DFT results

α-quartz SiO2 (#154), Na_{i}-Hf_{Si}, spin magnetic moments of 0 and 1 μB in charge states +1 and 0, respectively by hybrid DFT (HSE06) (remark: one charge is never the lowest (negative U)) → charge-state transition level (0/1+) referenced to the VBM 6.84 eV, charge-state transition level (0/1+) under the CBM 0.98 eV
indium-doped HfO2 in the polar Pca2_1 phase, In on 6.25% of cation sites with compensating V_O on 1.56% of O sites, ε_xx = ε_yy = -2% referred to the polar phase's (111) plane, this phase's own lowest-energy orientation, one SQS realization, Hf30In2O63 by r2SCAN+rVV10 → volume per cation 32.59 Å³, average in-plane normal stress, (σ_1 + σ_2)/2, tension positive -8.0 GPa
surface step SiH4* + F* → SiH3* + HF* on the Si/Ti-terminated (0001) face of Ti5Si3 by r2SCAN+rVV10//rev-vdW-DF2 (remark: the same calculation in rev-vdW-DF2 missed its lab check; run without spin, with rev-vdW-DF2's change with spin added; the program warned about an electronic state; a lower path, on which other bonds change too, may exist; a much lower path may exist) → reaction barrier referenced to the separately adsorbed reactants 3.25 eV
CHCC(CH)O adsorbate on Ir(100) by rev-vdW-DF2 → adsorbate net charge from Bader charge analysis -0.66 e, ΔWF on adsorption, 1.19 nm² per adsorbate 0.23 eV, harmonic ν_max of the adsorbate 2990 1/cm
amorphous multicomponent oxide with In, Ga and Zn cations in a mole ratio of 2:1:2, H atom (neighbours Ga at 1.68 Å (which has 4 O), Ga at 1.89 Å (4 O); nearest O at 2.56 and 2.60 Å) at an O vacancy holding one H (charge 0; as H on metal; the missing O was bonded to 2 In and 1 Ga; nearest metals Ga at 1.6 Å, In at 1.7 Å, Ga at 3.3 Å, In at 3.4 Å and Zn at 3.5 Å) by DFT (r2SCAN) (remark: not checked against measurements; a learned potential made the glass; it may ionize in a larger cell; this form is never the stable one in HSE06) → A_iso(¹H) 97 MHz, smallest-magnitude eigenvalue of the ¹H hyperfine matrix 94.0 MHz, ¹H A-tensor principal value (middle by absolute value) 94.0 MHz, largest-magnitude eigenvalue of the ¹H hyperfine matrix 104 MHz
dissociation of adsorbed AlH(CH3)2 into adsorbed AlH(CH3) and CH3 on the Al/Ni-terminated NiAl(110) surface bearing 7.5 Cl atoms per nm², supercell area of 0.94 nm² by harmonic transition-state theory on optB88-vdW//rev-vdW-DF2 (remark: the same calculation in rev-vdW-DF2 missed its lab check on clean surfaces' barriers; the layer rearranges into a higher form than its reference, and a lower one may exist) → log10 of the forward rate constant in s⁻¹ at 200 °C 8.3, log10 of the forward rate constant in s⁻¹ at 300 °C 9.0, log10 of the forward rate constant in s⁻¹ at 400 °C 9.5
zinc-blende AlAs (F-43m), C on As's site next to Te on As's site, charge 0, Cs symmetry, local vibrational mode: the 7th highest of 13 found about its light atoms, mostly of atoms other than the defect's C, in a phonon gap by DFT (r2SCAN) (remark: further local modes may be missing) → KE(Al)/KE(mode) for Al at 2.03 Å from defect C (maximum over 3 such atoms) 0.19, fractional contribution to the mode's kinetic energy from the 2nd largest contributor of 3 aluminum atoms 2.03 Å from the defect's carbon 0.18, kinetic energy distribution (KED) fraction for the 3rd most contributing of 3 Al atoms located 2.03 Å from the defect C 0.14, normalized kinetic energy distribution (KED) weight in the mode for a neighboring Al atom 2.00 Å away from the defect's C 0.05
monoclinic HfO2, Sn_{Hf}-Si_{Hf}, -1 charge state, S = 1/2, symmetry close to C1 by PBEsol on HSE06 geometries (remark: this charge is never the stable one) → net unpaired spin on all hafnium atoms combined 0.08 electrons, net unpaired spin on all oxygen atoms combined 0.55 electrons, net unpaired spin on all silicon atoms combined 0.01 electrons, net unpaired spin on all tin atoms combined 0.36 electrons
isolated F atom adsorbed on the basal plane of single-layer 1T-PtSe2 by transition-state theory on PBEsol with r2SCAN+rVV10's prefactor (remark: the same calculation in r2SCAN+rVV10 missed its lab check on barriers) → hop frequency per pathway in the easiest direction at 25 °C 5.8e+08 s⁻¹, hop frequency per pathway in the easiest direction at 100 °C 3.7e+09 s⁻¹, hop frequency per pathway in the easiest direction at 250 °C 3.1e+10 s⁻¹, hop frequency per pathway in the easiest direction at 400 °C 1e+11 s⁻¹
magnesium adatom on rhodium (110) by transition-state theory on PBEsol (remark: the same calculation in r2SCAN+rVV10 missed its lab check on barriers) → surface-diffusion hop rate per path, second-lowest-barrier direction, 25 °C 5.6e-08 s⁻¹, surface-diffusion hop rate per path, second-lowest-barrier direction, 100 °C 0.00056 s⁻¹, surface-diffusion hop rate per path, second-lowest-barrier direction, 250 °C 20 s⁻¹, surface-diffusion hop rate per path, second-lowest-barrier direction, 400 °C 6900 s⁻¹
ordered Hf0.5Zr0.5O2 (#7), Sr_{Hf}-Al_{Hf}, -3 charge state, polar o-phase, Hf and Zr ordered on alternate (001) planes by DFT (r2SCAN) (remark: such values missed their lab check, which had only other elements) → initial-state Zr 3d BE shift vs. pristine bulk (one atom, 4.9 Å from defect center) -0.64 eV
(CH3)3CNH2 on Mo(110) with 1.7 preadsorbed C6H6 per nm², supercell area of 1.75 nm² by RPBE//rev-vdW-DF2 (remark: the same calculation in rev-vdW-DF2 missed its lab check on clean surfaces) → E_ad (negative = bound) 0.01 eV
SiH2I2 adsorbed on the silicon-terminated (112) face of tetragonal WSi2 already covered with 6.4 bromine atoms per square nanometer, supercell area of 1.24 nm² by optB88-vdW//rev-vdW-DF2 (remark: the same calculation in rev-vdW-DF2 missed its lab check on clean surfaces; the surface itself rearranges; the layer has a lower arrangement that the search missed) → E_ad (negative = bound) -0.61 eV, change in adsorption energy relative to the clean surface (positive = weaker binding) 0.09 eV
Si(100)-(2×1) with every dimer capped by one OH and one H, the OH groups aligned on one side of the row, S atom (in a molecule with no bond to the surface; bonded to 3 O and C; accepting an H bond from O) of intact adsorbed MeSO3H, surface coverage 0.85 nm⁻² by r2SCAN ΔSCF on r2SCAN+rVV10 geometries (remark: not checked against measurements; the surface is metastable, as it has a lower form; at best metastable, as a reacted form is lower) → chemical shift ΔE_b of the S 2p3/2 core level relative to S with 3 O and one C as bonded neighbours in an isolated CH3SO3H molecule -1.30 eV, initial-state part of the S 2p3/2 shift (relative to S bonded to 3 O and C in gaseous MeSO3H) 0.22 eV, final-state (screening) part of the S 2p3/2 shift (relative to S bonded to 3 O and C in gaseous MeSO3H) -1.52 eV
Re (#194), free-standing (0001) slab, 1.12 nm thick,, 5-layer slab at 300 K, current in the [11-20] direction, from site projections within atomic spheres by DFT (r2SCAN) → proportion of the total ballistic conductance G_bal in atomic plane 1, counting from the top 23.8 %, proportion of the total ballistic conductance G_bal in atomic plane 2, counting from the top 14.9 %, proportion of the total ballistic conductance G_bal in atomic plane 3, counting from the top 22.5 %
transition state for the gas-phase abstraction reaction RhH(CO)4 + F → Rh(CO)4 + HF, on the doublet surface by ωB97X-D3(BJ) → abs(ν_imag) 852 1/cm, Rh···F separation in the additional bonding contact between the reactants 2.37 angstrom, Rh-F Mayer bond order (extra bond between the reactants) 0.42, sum of Hirshfeld atomic charges Σq over the fragment from reactant 1 0.42 e, α minus β electron population on the first reactant's atoms 0.77
F interstitial in amorphous Ga-Zn-O (Ga:Zn = 1:1), site where it relaxes to a fluoride ion in charge state -1, F coordinated to two Zn atoms at 1.94 and 1.99 Å, E_F at the CBM, relative to ½F2 by DFT (r2SCAN) (remark: a learned potential made the glass; not checked against measurements; one site in one model; includes a lasting rearrangement of the glass) → E_form, charge state -1 -3.64 eV
F⁻ attack on a Si(GeH3)(OH)2-GeH3 cluster representing SiGe with Si–Ge bond rupture in aqueous medium, microsolvated by 2 extra waters, 1 mol/L etchant, associative route by ωB97M-V/SMD//B3LYP-D4 (remark: this method missed its lab check; ωB97M-V's barriers for Ge and SiGe are far above those from measured etch rates) → ΔG‡ at 25 °C (maximum rise in G from the reactants or any prior minimum) 18.7 kJ mol⁻¹, lg(k/s⁻¹) per bond from Eyring theory at 25 °C and c(etchant) = 1 mol/L 9.5, dilute-limit log k at 25 °C (k = second-order Eyring rate constant per bond in M⁻¹ s⁻¹) 9.5
Rh interstitial in a-Ta3N5, electron chemical potential at midgap by PBEsol on r2SCAN geometries (remark: not checked against measurements; a learned potential made the glass) → thermodynamically stable charge state 3 e
Si2N2O, recoiling N atom, sinoite structure, axes c < b < a, bonded to 3 Si, 200-atom cell at 0 K, kicked about 3° off [010], 26° from pointing at a bonded neighbour, on a line that passes 0.6 Å from the N atom 2.8 Å ahead by r2SCAN molecular dynamics → maximum PKA displacement at a recoil energy of 29.7 eV 3.54 angstrom
wurtzite GaN, Mn_{Ga}-Al_{Ga}, charge -1, spin 5/2, about C1 symmetry, nucleus: Ga with 4 N at 1.90 to 1.96 Å, 3.2 Å from the atom with the most spin by hybrid DFT (HSE06) (remark: the isotropic part lacks core polarization) → isotropic hf interaction constant a of ⁶⁹Ga 8.29 MHz, ⁶⁹Ga anisotropic hyperfine parameter b (A∥ = a + 2b) 0.56 MHz
amorphous In-Zn-O with In:Zn = 1:5, Zn atom (bonded to 4 O; 2.64 Å from the defect) at an O vacancy with one H 2.3 Å away (charge -1; as H on metal; the missing O was bonded to 1 In and 4 Zn; the metals nearest to the vacant site are Zn at 1.5 Å, Zn at 1.7 Å, Zn at 2.0 Å, Zn at 2.4 Å and In at 2.4 Å) by DFT (r2SCAN) (remark: not checked against measurements; a learned potential made the glass; it may ionize in a larger cell; metals trap two of the electrons, and in HSE06 such forms are almost never as stable as charge +1; without the cell's charged background, about 0.2 eV higher per unit of positive charge; with the core hole its sign may differ) → initial-state chemical shift of the Zn 1s binding energy from its mean in the defect-free film -0.02 eV, Zn 1s binding energy shift in the initial-state approximation, relative to the same atom without the defect -0.06 eV
H interstitial in amorphous In-Hf-O (In:Hf = 5:1), model 5 (155 atoms/cell) by HSE06 (relaxed in HSE06) (remark: a learned potential made the glass; not checked against measurements; the RPA puts such levels lower in energy) → energy below the CB edge at which the formation energies of the most stable +1 site and the most stable -1 site cross (hydride only for charge -1) -0.82 eV, thermodynamic (+1/-1) level measured downwards from the conduction band minimum, with the site optimized separately for each charge state -0.59 eV
oxidative addition Ni(CO)3(g) + HBr(g) → NiHBr(CO)3(g) by ωB97M-V//ωB97X-D3(BJ) (remark: this method missed its lab check on transition metals' reaction enthalpies) → heat of reaction ΔH at 298 K -7.5 kJ mol⁻¹, reaction Gibbs energy Δ_rG at 100 °C and 1 bar 45.2 kJ mol⁻¹, reaction Gibbs energy Δ_rG at 200 °C and 1 bar 59.9 kJ mol⁻¹, reaction Gibbs energy Δ_rG at 300 °C and 1 bar 74.5 kJ mol⁻¹, reaction Gibbs energy Δ_rG at 400 °C and 1 bar 89.0 kJ mol⁻¹